First-principles data

With DFT-r2SCAN, we obtain for TiPdP (titanium palladium phosphide) (space group Pnma) a Curie transition temperature of 138 K, a spin-wave stiffness constant D of 138 meV Å² and an exchange stiffness of 1.0 pJ/m.
With DFT-r2SCAN, we obtain for the Ca-Rh-Ir-Zn compound Ca2RhIrZn (space group Imm2) a Curie transition temperature of 95 K.
Calculations on CuMgRhO4 (copper magnesium rhodium oxide) (space group Imma) with DFT-r2SCAN yield a Curie transition temperature of 72 K.
Calculations on the La-Y-Ga compound LaYGa (space group Pnma) with DFT-r2SCAN yield a Curie transition temperature of 229 K, a mean-field estimate of the ordering temperature of 347 K, a Weiss temperature θW of 347 K and a magnon band width of 534 meV.
Calculations on V5As (vanadium arsenide) (space group Cmmm) with DFT-r2SCAN yield a Curie transition temperature of 72 K.
Calculations on Ra2CeIrO6 (space group Fm-3m) with DFT-r2SCAN yield a Curie transition temperature of 193 K, a mean-field estimate of the ordering temperature of 271 K, a Weiss temperature θW of 271 K and a magnon band width of 192 meV.
Calculations on γ′-Co3Ta with DFT-r2SCAN yield a Curie transition temperature of 271 K, a spin-wave stiffness constant D of 311 meV Å² and an exchange stiffness of 4.8 pJ/m.
Calculations on the Ni-Ir-Cu compound Ni4IrCu4 (space group I4/mmm) with DFT-r2SCAN yield a Curie transition temperature of 171 K, a spin-wave stiffness constant D of 266 meV Å² and an exchange stiffness of 2.8 pJ/m.
With DFT-r2SCAN, we obtain for the Zr-Co-Cu compound Zr2Co3Cu (space group P6_3/mmc) a Curie transition temperature of 492 K.
With DFT-r2SCAN, we obtain for Fe2AlSi (iron aluminum silicide) (space group Pm-3m) a Curie transition temperature of 18 K, a mean-field estimate of the ordering temperature of 21 K, a Weiss temperature θW of 21 K and a magnon band width of 97 meV.
Calculations on Y2NiCoO6 (yttrium nickel cobalt oxide) (space group P2_1/c) with DFT-r2SCAN yield a Curie transition temperature of 234 K, a mean-field estimate of the ordering temperature of 318 K, a Weiss temperature θW of 311 K, a magnon band width of 208 meV, a spin-wave stiffness constant D of 280 meV Å² and an exchange stiffness of 3.2 pJ/m.
Calculations on Ba2HfIrO6 (barium hafnium iridium oxide) (space group Fm-3m) with DFT-r2SCAN yield a Curie transition temperature of 225 K, a spin-wave stiffness constant D of 587 meV Å² and an exchange stiffness of 1.7 pJ/m.
With r2SCAN+U, we obtain for EuY2S4 (europium yttrium sulfide) (space group Pnma) a Curie transition temperature of 2.8 K, a mean-field estimate of the ordering temperature of 10 K, a Weiss temperature θW of 10 K, a magnon band width of 1.5 meV, a spin-wave stiffness constant D of 0.84 meV Å² and an exchange stiffness of 0.01 pJ/m. As measured, it has a Curie-Weiss temperature of -1 K (CaFe2O4 type).
With DFT-r2SCAN, we obtain for Sc2Fe5C4 (scandium iron carbide) (space group Fmmm) a Curie transition temperature of 306 K.
With DFT-r2SCAN, we obtain for Sc2As (scandium arsenide) (space group P-62m) a Curie transition temperature of 149 K.
Calculations on Ti2RuAl3 (space group P63/mmc) with DFT-r2SCAN yield a Curie transition temperature of 31 K, a mean-field estimate of the ordering temperature of 54 K and a Weiss temperature θW of 54 K.